First-principles data

r2SCAN+rVV10 with HSE06 band edges run on 2D heterostructure SnS2/WSe2 finished: conduction band offset ΔE_c (positive if lower in WSe2) = -1.350 eV
r2SCAN run on Ag contact to CdSe(10-10) finished: γ_int = 0.39 J/m²
r2SCAN with HSE06 band edges run on HfC on InP(001) (remark: this method failed a lab check: a barrier's change between two contacts on one III–V crystal; this method failed a lab check: a barrier's change between two nitrides or other such compounds on Si or Ge) finished: n-SBH = 0.17 eV, p-SBH = 1.17 eV
r2SCAN+rVV10 with HSE06 band edges run on Nb(110) deposited on PbF2(110) finished: n-SBH = 1.95 eV
r2SCAN+rVV10 run on Ag(111) deposited on Mo-terminated Mo3Si(110) finished: work of interfacial separation per unit area = 2.85 J/m², work of adhesion (limited to the metal's work of cohesion) = 2.48 J/m², contact angle (CA) = 0 °, interlayer distance at the interface = 2.01 angstrom
r2SCAN with hybrid band edges run on a-Si0.8Zr0.2O2 in contact with 4H-SiC (remark: a learned potential made the glass; this method failed a lab check: barrier for electrons) finished: electron tunneling barrier = 2.703 eV
r2SCAN+rVV10 run on film of V(110) on Nb2Se(001) finished: interface separation energy = 2.85 J/m², closest atomic contact across the interface = 2.54 angstrom, work function of V minus that of Nb2Se = 1.46 eV
r2SCAN+rVV10 run on film of Sb2Te(0001) on TlI(001) (remark: this method failed a lab check: work of separation) finished: interface separation energy = 0.28 J/m²
r2SCAN+rVV10 with HSE06 band edges run on Fe(110) deposited on AlN(10−10) finished: n-SBH = 2.84 eV
r2SCAN+rVV10 run on Au(111) on V2O5(001) (shcherbinaite structure) finished: interlayer distance at the interface = 2.12 angstrom
r2SCAN with HSE06 band edges run on Pt2Sn3 contact to 6H-SiC(0001) (remark: this method failed its lab check) finished: n-SBH = 1.38 eV, p-SBH = 1.53 eV
r2SCAN+rVV10 run on film of hexagonal La(0001) on RuB2(110) finished: interface separation energy = 3.34 J/m², closest atomic contact across the interface = 2.64 angstrom, work function of La minus that of RuB2 = -1.95 eV
r2SCAN+rVV10 run on film of NbAu2(11-20) on Ti3InN(100) finished: interface separation energy = 3.58 J/m², closest atomic contact across the interface = 2.14 angstrom, work function of NbAu2 minus that of Ti3InN = 1.31 eV
r2SCAN+rVV10 with HSE06 band edges run on BaCeO3(010) grown on ZnAl2Te4(100) finished: valence band offset ΔE_v (positive if lower in ZnAl2Te4) = 1.24 eV, conduction band offset ΔE_c (positive if lower in ZnAl2Te4) = 2.94 eV
r2SCAN with HSE06 band edges run on Pt contact to Si(110) finished: n-SBH = 0.66 eV, p-SBH = 0.46 eV; vs expt.: Pt on Si: Schottky barrier for electrons = 0.9 eV (n-type), Schottky barrier for holes = 0.25 eV (300 K, p-type)
r2SCAN run on W3Nb/a-ZrO2 gate stack (remark: a learned potential made the glass) finished: vacuum work function of the separated metal slab = 4.107 eV, ideal work of separation with unrelaxed surfaces = 3.411 J/m²
r2SCAN+rVV10 run on film of HoMg(111) on HfS2(0001) finished: closest atomic contact across the interface = 2.62 angstrom, interface dipole (ID) = -2.38 eV
r2SCAN with hybrid band edges run on a-Sr0.9Y0.1O1.05 in contact with 4H-SiC (remark: a learned potential made the glass; this method failed a lab check: barrier for electrons) finished: electron tunneling barrier = -0.924 eV
HSE06+SOC run on CdTe0.25Se0.75/MgTe0.5625S0.4375 grown on CdS0.5Te0.5(001) finished: conduction band offset ΔE_c (positive if lower in CdTe0.25Se0.75) = 1.378 eV, valence band offset ΔE_v (positive if lower in MgTe0.5625S0.4375) = 0.322 eV, calculated bandgap of CdTe0.25Se0.75 = 1.178 eV, calculated bandgap of MgTe0.5625S0.4375 = 2.878 eV
r2SCAN+rVV10 run on film of Dy(10-11) on InGaN2(010) [wurtzite (10-10)] (remark: this method failed a lab check: work of separation) finished: interface separation energy = 3.20 J/m²
r2SCAN run on Ta5B6 contact to GaSb(110) finished: γ_int = 1.54 J/m²
r2SCAN+rVV10 run on Fm-3m Ir(110) on P-31m BaSb2O6(10-11) (remark: this method failed a lab check: work of separation) finished: interface separation energy = 2.01 J/m²
r2SCAN run on WSi2 on GaN(000-1) finished: γ_int = 2.25 J/m²
r2SCAN run on MoSi2(001)/Si(110) junction with Zr replacing Mo at the interface, 1.59 × 10¹⁴ atoms per square centimeter (remark: an idealized interface; this method failed its lab check) finished: electron Schottky barrier height shift, doped minus undoped = -0.05 eV
r2SCAN+rVV10 with HSE06 band edges run on Cu2ZnSiTe4(001) grown on Al4CO4(010) finished: valence band offset ΔE_v (positive if lower in Al4CO4) = 4.22 eV, conduction band offset ΔE_c (positive if lower in Al4CO4) = -0.11 eV
r2SCAN+rVV10 run on P63/mmc Ti2AlC(0001) on Fm-3m Th(111) finished: interface separation energy = 3.11 J/m², closest atomic contact across the interface = 2.99 angstrom, work function of Ti2AlC minus that of Th = 1.23 eV
r2SCAN+rVV10 with HSE06 band edges run on Pd(001) deposited on Y2Si2O7(110) finished: n-SBH = 3.09 eV
r2SCAN+rVV10 run on film of ThIr5(0001) on TaB2(0001) finished: interface separation energy = 6.49 J/m², closest atomic contact across the interface = 2.62 angstrom, work function of ThIr5 minus that of TaB2 = 0.51 eV
r2SCAN+rVV10 run on film of Ti3B4(001) on P(010) finished: closest atomic contact across the interface = 2.10 angstrom, interface dipole (ID) = -0.82 eV
r2SCAN+rVV10 run on Cmcm YSi(010) on Imm2 Cu2GeTe3(010) finished: interface separation energy = 1.39 J/m², closest atomic contact across the interface = 2.24 angstrom, work function of YSi minus that of Cu2GeTe3 = -2.15 eV
r2SCAN+rVV10 run on film of YSi(010) on Ag3Sn(021) finished: interface separation energy = 1.80 J/m², closest atomic contact across the interface = 2.57 angstrom, work function of YSi minus that of Ag3Sn = -1.95 eV
r2SCAN+rVV10 run on CuZn(110) deposited on PtSi(111) finished: work of interfacial separation per unit area = 2.55 J/m², work of adhesion (limited to the metal's work of cohesion) = 2.55 J/m², contact angle (CA) = 55 °, interlayer distance at the interface = 1.75 angstrom